Simulation summary

Compound & Symmetry & Theory & Bulk elastic modulus [GPa] \\
\hline
Ti4Be2ZnB4 & Cmmm, No. 65 & PBEsol & 180 \\
Cs2Cu2W3O12 & P2_12_12_1, No. 19 & r2SCAN+U & 33 \\
MgZn4S5 & I-4, No. 82 & r²SCAN & 74 \\
Ga7GeAs3S4 & Pm, No. 6 & r2SCAN+rVV10 & 59 \\
Mg2RuIrO6 & R3 & r²SCAN & 211 \\
silicon ditelluride (SiTe2) & Pna2_1, No. 33 & r²SCAN & 17 \\
molybdenum(VI) oxide (MoO3) & P31m, No. 157 & r2SCAN+rVV10 & 100 \\
Zn3BeSe4 & P-4m2, No. 115 & r²SCAN & 69 \\
Mn4B6O13 & I-43m & r2SCAN+U & 183 \\
TaNbGeSi3 & P4mm & PBEsol & 180 \\
Ta3O7F & Cmmm & r²SCAN & 256 \\
CsGe8H & P2/m, No. 10 & r²SCAN & 41 \\
HgSi3C3 & Pm-3n, No. 223 & r²SCAN & 178 \\
barium zincate (BaZnO2) & P3_121, No. 152 & r²SCAN & 93 \\
InSnSe3 & R-3 & r2SCAN+rVV10 & 33 \\
LaY3NiTe4 & R3m & r²SCAN & 65 \\